crystal, theory, remark, result
Pnma LaYO3(110) on P-3m1 CaMg2N2(0001), r2SCAN+rVV10 with HSE06 band edges, -, valence band offset Ev(LaYO₃) − Ev(CaMg₂N₂) -2.02 eV; conduction band offset Ec(LaYO₃) − Ec(CaMg₂N₂) 1.03 eV
P4/nmm barium hydride chloride (001) on a P4/nmm barium hydride iodide (001) substrate, r2SCAN+rVV10 with HSE06 band edges, -, valence band offset Ev(BaHCl) − Ev(BaHI) -0.61 eV; conduction band offset Ec(BaHCl) − Ec(BaHI) 0.33 eV
NbRu on amorphous SiO2, r2SCAN with HSE06 band edges, a learned potential made the glass; doubtful, Schottky barrier height for holes 5.119 eV
F4̄3m cadmium selenide (100) on a P4/nmm NdSF(001) substrate, r2SCAN+rVV10 with HSE06 band edges, 4f levels left out, valence band offset Ev(CdSe) − Ev(NdSF) 1.46 eV; conduction band offset Ec(CdSe) − Ec(NdSF) 0.80 eV
TeO2 on BiOI, r2SCAN+rVV10 with HSE06 band edges, -, conduction band offset Ec(TeO₂) − Ec(BiOI) 1.941 eV
TiB2 on 6H-SiC(0001), r2SCAN with HSE06 band edges, this method failed its lab check, Schottky barrier height for electrons 0.76 eV; Schottky barrier height for holes 2.14 eV
Cmcm tantalum monoboride (001) on P2₁2₁2₁ silver metagermanate (011), r2SCAN+rVV10, this method failed a lab check: work of separation, ideal work of separation 3.19 J/m2
Pm-3m CsBr(110) on P63cm GdInO3(10-10), r2SCAN+rVV10, -, ideal work of separation 0.60 J/m2; shortest interatomic distance across the interface 2.90 angstrom; interface dipole (ID) -0.35 eV